DFT results

trigonal Ge₂PbC₃ (P3m1) was studied in PBEsol, where its average volume per atom equals 14 Å^3/atom.